1. Cs2RbNbOF5 (I4mm): DFT (PBEsol) (remark: without LO-TO splitting) highest optical phonon frequency at Γ 835 cm-1
2. Ta2NbRu3 (P4/mmm): DFT (r2SCAN) volume per atom 15.9 Å³/atom
3. PdGaAl (I4mm): DFT (r2SCAN) volume per atom 15.0 Å³/atom
4. CuZrP2 (P4/nmm), gold dopant on a copper site, 1-in-8 replacement: DFT (PBEsol) density of states N(E) averaged over approximately E_F ± 0.4 eV 0.294 states/eV per atom
5. Ta2NbMo5 (I4/mmm): DFT (r2SCAN) density of states N(E) averaged over approximately E_F ± 0.4 eV 0.544 states/eV per atom
6. La2Rh3Zn (R-3m), indium dopant on a zinc site, 1-in-4 replacement: DFT (r2SCAN) a-axis lattice constant 5.766 angstrom, cell parameter along the c axis 12.07 angstrom, average nearest-neighbor distance at the 6-coordinate dopant site 2.680 angstrom, relative variation of the volume per atom 2.159 %
7. Sc3BiTe2 (I4/mmm): r2SCAN+D3(BJ)-ATM density of states N(E) averaged over approximately E_F ± 0.2 eV 0.623 states/eV per atom
8. LiLaAg2P2 (P-3m1), (10-10) surface plane, film thickness 11.1 Å: DFT (r2SCAN) (remark: doubtful: it includes the strain energy of another functional's geometry) specific surface energy 1.21 J m-2
9. TiTaMoAl (P4mm), (110) surface, 11.5 Å film: DFT (r2SCAN) density of states N(E) averaged over approximately E_F ± 0.2 eV 0.707 states/eV per atom
10. Rh4Pt5Zn (P4/mmm), (101) surface plane, film thickness 8.1 Å: DFT (PBEsol) average nearest-neighbor distance 2.606 angstrom, distance between the top and bottom atomic planes of the slab 7.259 angstrom, smallest interatomic separation 2.535 angstrom
11. Zn3V2O8 (Cmce), hydrogen dopant on an oxygen site (4-fold site), 1-in-16 replacement: DFT (LDA) total spin moment m_s of the cell 1 μB, largest local magnetic moment (spin contribution) 0.579 μB
12. CeCuOTe (P4/nmm), (100) surface plane, film thickness 4.0 Å: HSEsol total magnetic moment per atom 0.25 μB/atom
13. YPtGa4 (Cmcm), (110) surface plane, film thickness 12.2 Å: GAM (remark: doubtful: it includes the strain energy of another functional's geometry) specific surface energy 1.07 J m-2
14. In3Ga2Sb5 (I-4m2), (100) surface plane, film thickness 6.7 Å: optPBE-vdW valence band maximum below the vacuum level 4.67 eV
15. PbCd2SeTe2 (Cm), (010) surface plane, film thickness 9.0 Å: hybrid DFT (HSE06) average nearest-neighbor distance 2.753 angstrom, distance between the top and bottom atomic planes of the slab 7.236 angstrom, smallest interatomic separation 2.597 angstrom
16. CuHgF5 (P-1), neutral mercury-on-copper antisite defect, 28-atom cell, chemical potentials of the pure elements: hybrid DFT (HSE06) (remark: doubtful: it includes the strain energy of another functional's geometry) formation enthalpy 2.68 eV
17. NiAu4 (I4/m), (100) surface plane, film thickness 9.5 Å: AM05 work function φ 5.03 eV
18. BaPt4Al4 (I4/m), (001) surface plane, film thickness 9.2 Å: DFT (r2SCAN) average nearest-neighbor distance 2.543 angstrom, distance between the top and bottom atomic planes of the slab 6.973 angstrom, smallest interatomic separation 2.412 angstrom
19. zinc-blende AlN, silver dopant on an aluminum site, 1-in-27 replacement: hybrid DFT (HSE06) (remark: doubtful: it includes the strain energy of another functional's geometry) substitution energy E_sub 8.60 eV
20. TaNb2VS10 (Pm): PET-MAD-S 1.6+D3(BJ) (machine-learned potential) (remark: doubtful: the cell and its end members may not have kept one structure) energy relative to the composition-weighted average of Nb3VS10 and Ta3VS10 in their Pm forms 1.012 meV atom⁻¹
21. Ti15Te10Br2 (Cm), closely spaced dopants: DFT (LDA) (remark: doubtful: it includes the strain energy of another functional's geometry) E_int of the pair (< 0 for attraction) -0.016 eV
22. Rh2WO6 (P4_2/mnm), chromium dopant on a tungsten site, 1-in-4 replacement: DFT (r2SCAN) substitution energy E_sub 1.58 eV
23. Sn2Ge5 (P-1), antimony dopant on a germanium site (site 2 of 5), 1-in-20 replacement: DFT (r2SCAN) density of states N(E) averaged over approximately E_F ± 0.4 eV 0.161 states/eV per atom
24. Nb3Au (P4/mmm), (110) surface plane, film thickness 11.9 Å: v2-sregTM work function φ 4.52 eV
25. Zr6MnIn2 (P-62m), neutral Zr vacancy (14-fold site), 27-atom cell, from the pure elements: MACE-MPA-0 (machine-learned potential) formation enthalpy 2.70 eV
26. Sc2Ga3Al3N8 (Pm), neutral aluminum-on-gallium antisite defect (site 1 of 3), 32-atom cell, chemical potentials of the pure elements: hybrid DFT (HSE06) (remark: doubtful: it includes the strain energy of another functional's geometry) formation enthalpy -1.78 eV
27. YScIn2N4 (I-4m2), (100) surface plane, film thickness 7.1 Å: DFT (PBEsol) conduction band minimum below the vacuum level 3.21 eV
28. NiZrP2 (P4/nmm), (100) surface plane, film thickness 7.2 Å: DFT (r2SCAN) work function φ 4.58 eV
29. TiCu2 (P63/mmc): BEEF-vdW density of states N(E) averaged over approximately E_F ± 0.4 eV 0.944 states/eV per atom, DOS spin polarization near E_F 26.16 %, largest local magnetic moment (spin contribution) 1.048 μB
30. Mg2OS (Pmmn), neutral hydrogen at an interstitial site, 32-atom cell, chemical potentials of the pure elements: PET-OMat-S+D3(BJ) (machine-learned potential) formation enthalpy 2.24 eV
31. Sn5Ge4Si (Cm), neutral silicon-on-tin antisite defect (site 4 of 5), 30-atom cell, chemical potentials of the pure elements: r2SCAN+SOC (remark: doubtful: it includes the strain energy of another functional's geometry) formation enthalpy 0.31 eV
32. PdAu2Cu2Zn2 (C2/m): vdW-DF3-opt2 (remark: doubtful: it includes the strain energy of another functional's geometry) formation energy from the elements -0.19 eV per atom